{"compound": "M-phase (P21/c) HfO₂ (1̄11) film with 6 layers of metal ions and vacuum on both sides", "system": "bare, doped with 2 Lu for Hf and 1 O vacancy per 44 Å² cell, dopants in the outermost cation layer", "method": "LDA on r²SCAN+rVV10 geometries", "remark": "the same calculation in r2SCAN+rVV10 missed its lab check", "segregation energy from the film's middle (negative if favorable) [eV per Lu]": -0.943}